## amorphous HfO2 with 6.7 OH per nm², reaction SiPh(OMe)3 → SiPh(OMe)2* + OMe* (SiPh(OMe)3 = trimethoxy(phenyl)silane), 1.19 nm² cell
r2SCAN+rVV10 results
remark: this method missed its lab check on barriers; a lower path may exist; a proton moves first, over the path's highest saddle; one patch of a glass that a learned potential made
transition-state energy of a proton's move on adsorption (relative to the separated reactants): -1.15 eV